Simulation summary

* monoclinic HfO2, substitutional silicon impurity at the hafnium site, charge +1, spin 1/2, about C1 symmetry, nucleus: Hf with 7 O at 2.03 to 2.27 Å, 2.15 Å from the atom with the most spin: PBEsol on HSE06 geometries (remark: the isotropic part lacks core polarization) isotropic ¹⁷⁷Hf hyperfine coupling a -6.95 MHz, axial ¹⁷⁷Hf hyperfine coupling b (A∥ = a + 2b) 0.69 MHz